Calculated properties

o-HfO$_{2}$ [Pca2$_{1}$, #29], C$_{O}$–Zr$_{Hf}$ pair, charge -1, spin 1/2, on the O site with 4 Hf at a mean 2.18 Å, about C1 symmetry, nucleus: Hf with 6 O at 2.08 to 2.31 Å and 1 C at 2.22 Å, 2.22 Å from the atom with the most spin
functional: r2SCAN on HSE06 geometries
remark: this charge is never the stable one; the electron may be partly the host's own; the isotropic part lacks core polarization
isotropic hyperfine coupling constant of ¹⁷⁷Hf: 77.5 MHz
¹⁷⁷Hf anisotropic hyperfine parameter b (A∥ = a + 2b): 11.6 MHz

gaseous GaH(OH)2, name: hydridodihydroxogallium
functional: G0W0@ωB97X-D3(BJ)//ωB97X-D3(BJ)
ionization energy of occupied level 1, counted from the highest, degenerate levels grouped: 11.6 eV

bare α-Al2O3(0001), N atom (bonded to H and 2 C, and to Al of the surface) of intact adsorbed HNEt2, coverage 0.73 per nm²
functional: r2SCAN ΔSCF on r2SCAN+rVV10 geometries
N 1s core-level binding energy (CLBE, from the surface's pre-adsorption vacuum level, aligned to one measured peak): 405.82 eV

NiCl$_{2}$(10$\bar{1}$4) with a single NiCl$_{2}$ unit added, reaction Ni* + 2 Cl* + en(g) → NiCl2(en)(g) (en = ethylenediamine) at the added Ni atom (originally bonded to 4 Cl), cell area 1.44 nm²
functional: rev-vdW-DF2//r2SCAN+rVV10
remark: not checked against measurements
overall reaction energy per atom removed: -0.85 eV

MoSi$_{2}$ [I4/mmm, #139], Os impurity, Δμ$_{i}$ ≤ 0 and vacancy E$_{f}$ ≥ 0 as the only bounds on the rich limits, no limits from other compounds
functional: r2SCAN
remark: this method missed its lab check; may not be converged with the cell's size; this route is in doubt
Q (V_Mo mechanism, equilibrium, Mo-rich, from the most stable site): 10.11 eV
equilibrium activation energy for diffusion by the Mo vacancy mechanism, relative to its most stable site (Si-rich limit): 8.70 eV

Si vacancy near the interface of a HfO$_{2}$/SiO$_{2}$ stack on Si(110), 0.8 Å into the Si from interface 1, the upper (110) face of Si against SiO2, at a site bonded to 1 O + 3 Si
functional: HSE06
remark: one site in one model; shallow levels aren't counted; includes a wider rearrangement of the stack
Fermi-level-independent charge state within the band gap of Si: 0.00 e

an In vacancy near the interface of Al2O3 on cation-terminated In0.5Ga0.5As(001), 0.3 Å into the In0.5Ga0.5As from interface 2, the lower cation-terminated (001) face of In0.5Ga0.5As against Al2O3, at a site bonded to 2 As + 3 O
functional: HSE06
remark: one site in one model; the defect moves or rebonds away from this site; includes a wider rearrangement of the stack; not converged with the cell's size; this method missed its lab check
effective U for charge state +1: 1.48 eV
effective U for charge state 0: -0.95 eV

reaction TiCpCl3* → Ti(cyclo[CCHCHCHCH])Cl3* + H* on Al-terminated γ-TiAl(110) precovered with 7.3 Cl per nm², A = 1.37 nm²
functional: harmonic transition-state theory on RPBE//rev-vdW-DF2
remark: the surface itself rearranges; counts from the reactant's rearranged layer; the top may be too high, as its layer is in a higher form than the reactant's; the search may have missed a lower arrangement of the layer; may include a further rebuilding of the surface; the layer is metastable; any barrier to entering the layer is left out; may be too fast, as any rise to the separated fragments isn't counted
log10 of the reactive sticking coefficient at 300 °C, neglecting site blocking by the layer: -26.1

C-type Sc$_{2}$O$_{3}$, Al$_{Sc}$–F$_{O}$ pair, C1-symmetric defect with net charge +1
functional: r2SCAN
length of the shortest Al–O bond at the defect center: 1.857 Å
interatomic distance d_F–Sc from the defect F, averaged over 2 adjacent Sc atoms: 2.206 Å
net μ$_{spin}$: 0 μ_B

non-crystalline Ga-Zn oxide of metal composition Ga:Zn = 5:1, O atom (bonded to 3 Ga; 2.09 Å from the defect) at an O vacancy holding two H (charge 0; as two H on metals; the missing O was bonded to 3 Ga; nearest metals Ga at 1.7 Å, Ga at 1.9 Å, Ga at 2.0 Å, Ga at 3.2 Å and Zn at 3.2 Å)
functional: r2SCAN
remark: such values missed their lab check; a learned potential made the glass; includes a lasting rearrangement of the glass
¹⁷O QCC (C_Q): 3.24 MHz
quadrupolar asymmetry parameter η$_{Q}$: 0.47

Au [Fm$\bar{3}$m, #225], freestanding 1.19-nm-thick (111)-oriented thin film, slab of 5 atomic layers, ordered N adlayer (6.8 atoms/nm²) on the top surface
functional: r2SCAN
remark: the adsorbed layer is unstable against desorbing as molecules
N(E$_{F}$) per atom of the conductor: 0.335 states/(eV atom)

the reaction HCO* → CH* + O* on Si-terminated Mo3Si(110) precovered with 17.7 Si per nm², 1.35 nm² cell
functional: harmonic transition-state theory on optB88-vdW//rev-vdW-DF2
remark: the same calculation in rev-vdW-DF2 missed its lab check on clean surfaces' barriers; the surface itself rearranges; the search may have missed a lower arrangement of the layer
log10(k$_{f}$/s⁻¹) at 200 °C: 9.4
log10(k$_{f}$/s⁻¹) at 300 °C: 10.0
log10(k$_{f}$/s⁻¹) at 400 °C: 10.5

anatase TiO$_{2}$ co-doped with 1 La on Ti and 1 Cl on O sites per 16 formula units, lowest-energy configuration found, zero stress, space group P1, axes of the ideal anatase cell with a ≤ b
functional: PBEsol
remark: not checked against measurements
a: 3.775 Å
b-axis length: 3.836 Å
c-axis length: 10.372 Å
cell volume per formula unit: 37.53 Å^3
maximum lattice angle deviation from 90°: 2.3 °

Mn interstitial in a-HfSiO$_{4}$, for q = 0, averaged over cells with only the lowest-energy site of each counted
functional: HSE06 on r2SCAN geometries
remark: not checked against measurements; a learned potential made the glass
formation energy with μ_Mn set to the energy of an isolated Mn atom: -1.75 eV

individual H atom on the (111) surface of Pd
functional: transition-state theory on PBEsol
remark: the same calculation in r2SCAN+rVV10 missed its lab check on barriers
jump rate per path along the easiest diffusion direction at 25 °C: 1.9e+10 s⁻¹
jump rate per path along the easiest diffusion direction at 100 °C: 7.1e+10 s⁻¹
jump rate per path along the easiest diffusion direction at 250 °C: 3.4e+11 s⁻¹

Si(100)-(2×1), with one F on each dimer atom, etch step (*Si)GeF3 + F2(g) → *SiF + GeF4(g) (F2 breaking the last Ge-Si back bond; once the site has reacted with 2 F2; Ge in place of the reacting Si atom), 1.18 nm² cell
functional: ωB97M-V//r2SCAN+rVV10
remark: not checked against measurements
adsorption energy of the unreacted molecule (negative = exothermic): -0.12 eV

Mo [Im$\bar{3}$m, #229], brittle cleavage on a (100) plane containing an interstitial hydrogen layer, 5.03 H atoms/nm² (1 per 2 primitive surface cells), charge-neutral supercell, cleaved between atomic layers 1.58 Å apart
functional: PBEsol on rescaled r2SCAN geometries
remark: not checked against measurements; may be of another magnetic state
energy per unit cross-sectional area to cleave into two relaxed surfaces: 6.01 J/m2

reaction of Si(CH$_{3}$)$_{2}$(N(CH$_{3}$)$_{2}$)(NH$_{2}$) with NH$_{3}$ in the gas phase to give Si(CH$_{3}$)(N(CH$_{3}$)$_{2}$)(NH$_{2}$)$_{2}$ and CH$_{4}$
functional: PW6B95-D3(BJ)//ωB97X-D3(BJ)
remark: the same calculation in ωB97M-V missed its lab check on activation energies
activation enthalpy ΔH‡ at 298 K for the singlet pathway from isolated reactants: 192.7 kJ/mol

gallium vacancy in the vicinity of the interface between a pseudomorphic Al$_{0.5}$Ga$_{0.5}$N layer and GaN(0001), d = 3.6 Å from interface 1 into GaN, (0001) Ga-face of GaN abutting Al$_{0.5}$Ga$_{0.5}$N, NN: 4 N
functional: TASK
remark: one site in one model; the same calculation in HSE06 missed its lab check
effective U for charge state -1: 0.44 eV
effective U for charge state -2: 0.43 eV

zinc-blende GaP [F$\bar{4}$3m, #216], Ag$_{Ga}$ center, spin state with total moment 3 μB for defect charge +1 and 2 μB for defect charge 0
functional: DD-r2SCAN
remark: the spin is unsure; such values missed their lab check
photoluminescence linewidth at 0 K for recombination of a conduction-band electron with the defect in charge state +1: 0.13 eV

intermediate in the aqueous cleavage of the Si-N bond of Si(CH3)(OH)2-NHSiH3 (a cluster model of SiCN) by two HF, 3 further explicit waters, etchant at 1 mol/L, its parts already together, associative path; at this point: adduct
functional: ωB97M-V/SMD//B3LYP-D4
Si-N WBO (bond to leaving group): 0.36
IAO charge on the central Si atom: 1.80 e
leaving-nitrogen IAO charge: -0.94 e
new-bond Si–F Wiberg index: 0.51

polar o-ZrO$_{2}$ with 12.5% of the cations replaced by Ga and 3.12% of the O sites left vacant as compensation, ε = +2% (biaxial), (111) film, Zr$_{28}$Ga$_{4}$O$_{62}$ SQS supercell, uniform P reversal along the tetragonal-mediated path
functional: r2SCAN+rVV10
remark: not checked against measurements; the polar phase is strongly distorted; the tetragonal structure is distorted; the reversed state isn't stable
E$_{b}$ to reach the tetragonal phase: 2.8 meV per formula unit

zinc-blende GaAs [F$\bar{4}$3m, #216], Si$_{As}$–V$_{As}$ pair, spin-polarized, total moment 1 μB at charge state -1 and 0 μB at charge state -2, not the lowest-energy structure but a metastable one at charge state -1
functional: HSE06
remark: one charge is never the lowest (negative U); the pair isn't bound at some charges; one vibration describes it poorly; such barriers missed their lab check, and real ones can be far lower
E$_{b}$,n (classical, CC diagram, q = -1 before capture): 0.02 eV
Marcus barrier for electron capture in charge state -1: 0.01 eV
Marcus hole-capture barrier, q = -2: 0.09 eV

tetragonal P42/nmc Hf$_{0.25}$Zr$_{0.75}$O$_{2}$ with Sr substituting 6.25% of the cation sites and charge-compensating vacancies on 3.12% of the O sites, fully relaxed, single Zr$_{23}$Hf$_{7}$Sr$_{2}$O$_{62}$ SQS
functional: HSE06
remark: not checked against measurements; the tetragonal cell is distorted, and is tetragonal only on average; nearer to cubic than to tetragonal
calculated band gap (counting any defect levels): 5.6 eV